When a surface Co atom (bonded to 9 Co, and to O of the adsorbate; 0.1 Å above the adsorbate-free surface's top heavy atom; one of 2 alike) beside intact adsorbed MeCHO on Co(0001) (clean surface) (adsorption density 1.19 nm⁻²) is calculated with r2SCAN+rVV10, the minimum bond distance r_min(Co–Co) is 2.42 angstrom, the upper end of the Co–Co bond-length range is 2.56 angstrom and the interatomic distance of the Co-O bond (substrate to adsorbate) is 2.02 angstrom.